We ran r2SCAN ΔSCF on HSE06 geometries on an O atom (bonded to 1 H at 0.98 Å, 1 Si at 1.66 Å and 1 Hf at 2.35 Å; bonded to the added H; 0.7 Å into the amorphous SiO2 from the interface) at interstitial H (charge +1; 0.9 Å into the amorphous SiO2 from the interface) in a stack of a-HfO2/a-SiO2 stack (remark: atoms' shifts narrowly missed their lab check; one small model of the interface; includes this model's interface dipole) and found that its oxygen 1s binding energy minus its average over the interior of the amorphous HfO2 lacking the defect is 3.12 eV.
When an O atom (in C5HF6O2; bonded to C; accepting 2 H bonds from O) of reacted hexafluoroacetylacetone (enol) (split into C5HF6O2 (on Hf) and H (on O)) on hydroxyl-covered monoclinic HfO2(001) with a bridging OH density of 7.6 × 10¹⁴ cm⁻² (surface coverage 0.95 nm⁻²) is calculated with HSE06 ΔSCF on r2SCAN+rVV10 geometries (remark: not checked against measurements; other products may be lower), the O 1s XPS binding-energy shift relative to O bonded to C in gaseous 1,1,1,5,5,5-hexafluoro-2,4-pentanedione is -2.03 eV.
When a surface O atom (bonded to H and La, and to Ta of the adsorbate; donating an H bond to O; 0.3 Å above the adsorbate-free surface's top heavy atom) beside the adsorbed product of the step O-Ta(NMe2)4* + H2O → O-Ta(NMe2)3(OH)* + HNMe2 (earlier: Ta(NMe2)5 binds at O-H and loses NMe2 as HNMe2) on hydroxylated (0001) surface of hexagonal La2O3 with 10.0 OH groups per nm² (surface coverage 0.83 nm⁻²) is calculated with PBEsol ΔSCF on r2SCAN+rVV10 geometries (remark: its lab check passed, but had no case like this; one of several forms of this termination; the surface is metastable, as it has a lower form; the substrate's O line converged slowly; the product may have lower forms; a little less sure, as it converged slowly), the O 1s CLS relative to the substrate component is 1.97 eV.
We ran PBEsol ΔSCF on HSE06 geometries on an O atom (bonded to 3 Al at 1.79 to 1.85 Å; 2.3 Å from the defect's centre; 2.7 Å into the amorphous Al2O3 from the interface) at an O vacancy (charge +2; 2.8 Å into the amorphous Al2O3 from the interface) in a stack of Al2O3 film on the Si(001) substrate (remark: atoms' shifts narrowly missed their lab check; one small model of the interface; includes a wider rearrangement of the stack) and found that its defect-induced shift in the O 1s binding energy of the same atom is 1.51 eV, its initial-state O 1s binding energy shift relative to the same atom in the defect-free structure is 1.50 eV and its contribution of final-state screening to the oxygen 1s XPS shift compared with the same atom without the defect is 0.01 eV.